Calculated properties

interstitial O at the asymmetric 52.2° grain boundary (3 -4 0)/(2 -11 10) (Σ75) in bcc Mo, site ranked 27 of 142 from the most stable by a learned potential, 0.67 solute atoms per nm² by RPBE (remark: not checked against measurements; the solute changed the boundary's structure) → energy change on moving the solute from its most stable site in bulk Mo to this site (negative if bound) -2.38 eV